DFT results

| Compound | Space group | Theory | net magnetic moment μ [μB per atom] |
|---|---|---|---|
| Ni5Cu6 | C2/m | r²SCAN | 0.17 |
| La8Co3Ru | Cm | r²SCAN | 0.00 |
| Fe4O3F5 | P-1 | r2SCAN+U | 0.08 |
| TiCo4In | F-43m | r²SCAN | 1.04 |
| Fe3Pd2Pt | Cmmm | r²SCAN | 1.77 |
| V2CrZn | P4/mmm | r²SCAN | 0.00 |
| CeNiNpO6 | P-31c | r2SCAN+U | 0.11 |
| Zr2TiPd9 | P4/mmm | r²SCAN | 0.03 |
| Sr3Zn3In | C2/m | r²SCAN | 0.05 |
| Na2Ni2B12O21 | C2/c | r2SCAN+U | 0.00 |
| Rb2NpI4Br2 | C2/m | r2SCAN+U | 0.00 |
| FeV5O12 | P1 | r2SCAN+U | 0.39 |
| Na2CrHf2S6 | C2/m | r²SCAN | 0.00 |
| V3P2 | Pnma | r²SCAN | 0.00 |
| CoTi5N6 | C2/m | r²SCAN | 0.00 |
| Tl2WF6 | P21/c | r2SCAN+U | 0.22 |